{"compound": "Zr2Mo2CN3", "space_group": "Imm2", "system": "[010] axis strained uniaxially by +0.5%", "method": "DFT (PBEsol)", "density of states within about 0.2 eV of the Fermi level [states/eV per atom]": 0.428, "energy relative to the unstrained cell [meV/atom]": 0.483, "uniaxial stress, positive in tension [GPa]": 2.895}